Calculated properties

Within HSE06-D3//r2SCAN+rVV10, GaCl3 adsorbed on amorphous InGaZnO4 with 6.9 OH per nm² (coverage 0.86 per nm², intact) (remark: not checked against measurements; one small patch, and a learned potential made the glass; counts from the monomer, though the vapour can be largely dimers; the surface is metastable, as it has a lower form; at best metastable, as a reacted form is lower in r2SCAN+rVV10) is found to have an adsorption energy, negative when adsorption is favourable of -2.27 eV. The reaction C6H11* + H2 → C6H12 + H* at a full inhibitor layer of 3-hexyne (bound by hexyne + H* → C6H11*; 3.0 per nm²) on hydroxylated monoclinic ZrO2(-111), with 4.5 bridging OH per nm² (1.33 nm² cell) was studied in optB88-vdW//r2SCAN+rVV10 (remark: r2SCAN+rVV10 missed its lab check on layers' densities and losses; the adsorbed and transition states count from slightly different forms of the surface; the reference surface relaxed to a lower form), where its activation barrier relative to the adsorbed state equals 2.68 eV. Within optB88-vdW//rev-vdW-DF2, the reaction MoO(OH)Cl2* + H* → MoOCl2* + H2O* on the Mo(111) surface (remark: this method puts whole depositions too far uphill) is found to have a reaction energy at infinite separation of the adsorbed species of 0.98 eV. Pca2₁ HfO2 with Si on 6.25% and Ce on 6.25% of the cation sites (zero stress, one Hf28Si2Ce2O64 special quasirandom structure (SQS)) was studied in PBEsol, where its tr(ε^S)/3 (static, relative) equals 25.4, its ε_11^S (static, a = long axis) equals 20.4, its constant-strain static dielectric constant, b-axis component equals 26.7 and its polar-axis (c) static dielectric constant, strain-clamped equals 29.2. the gas-phase ion-pair formation e⁻ + InHFCl → InHCl⁺ + F⁻ + e⁻ was studied in PBE0-D3(BJ)//ωB97X-D3(BJ) (remark: not checked against measurements), where its thermodynamic threshold energy at 0 K equals 8.81 eV. Within rev-vdW-DF2, adsorbed BN(C(CH3)(NCH3))(CH3) on the (0001) surface of ruthenium is found to have a sum of net atomic Bader charges over the adsorbate of 0.06 e, a ΔΦ_ads at an area of 1.02 nm² per adsorbate of -1.71 eV and a harmonic ν_max of the adsorbate of 3068 cm⁻¹. Within rev-vdW-DF2 on r2SCAN+rVV10 geometries, one W atom on suspended single-layer 1H-MoSe2 with one O substituting for Se on the upper side (remark: the same calculation in r2SCAN+rVV10 missed its lab check; a lower state that displaces an atom of the sheet isn't counted) is found to have an adsorption energy at the most stable site, relative to the isolated atom (positive = bound) of 4.65 eV and a ΔE_min (ref. adatom on pristine sheet) of -2.91 eV. Within PBEsol, a lone tungsten adatom on monolayer MoS2 (unreacted with the surface) (remark: the same calculation in r2SCAN+rVV10 missed its lab check; rests on an intact structure that is metastable against reacting with the surface) is found to have an adsorption energy relative to the isolated gas-phase atom (positive = exothermic) of 2.55 eV. the oxidation of the Si–Ge linkage in the SiGe model compound Si(GeH3)2(OH)–GeH3 with AcOOH in H2O (3 additional explicit water molecules, 1 M etchant, stepwise oxidation) was studied in ωB97M-V/C-PCM//B3LYP-D4 (remark: this method missed its lab check; ωB97M-V's barriers for Ge and SiGe are far above those from measured etch rates), where its overall free-energy barrier ΔG‡ (25 °C, largest climb from the reactants or any earlier minimum) equals 93.1 kJ/mol and its log10 of the Eyring rate constant per bond (s⁻¹) at 25 °C and 1 M etchant equals -3.5. the bimolecular oxidative-addition reaction between RhCl(CO)(g) and CH4(g) producing RhH(CH3)Cl(CO)(g) was studied in transition-state theory with Eckart tunneling on ωB97M-V//ωB97X-D3(BJ) (remark: this method missed its lab check on rates; needs a change of spin, so may be far slower; may be far slower at low pressure), where its common logarithm of the limiting high-pressure second-order rate constant in cm³/(molecule·s) at 100 °C via the singlet pathway equals -14.7, its common logarithm of the limiting high-pressure second-order rate constant in cm³/(molecule·s) at 200 °C via the singlet pathway equals -14.2, its common logarithm of the limiting high-pressure second-order rate constant in cm³/(molecule·s) at 300 °C via the singlet pathway equals -13.8 and its common logarithm of the limiting high-pressure second-order rate constant in cm³/(molecule·s) at 400 °C via the singlet pathway equals -13.5. the reaction C6H6* → cyclo[CCHCHCHCHCH]* + H* on Ru/Si-terminated CsCl-type RuSi(110) was studied in r2SCAN+rVV10//rev-vdW-DF2 (remark: not checked against measurements), where its reaction energy at infinite separation of the adsorbed species equals 0.30 eV. one excess Ga atom in hydrogenated a-SiN at 20 at.% H (lowest-energy site per supercell, averaged over supercells) was studied in DD-PBE0 on r2SCAN geometries (remark: not checked against measurements; the glass is a bond-switching model; the guest binds to a flaw of the glass in some cells), where its (+3/+1) charge transition level above the VBM equals 1.49 eV and its (+1/0) charge transition level above the VBM equals 3.73 eV.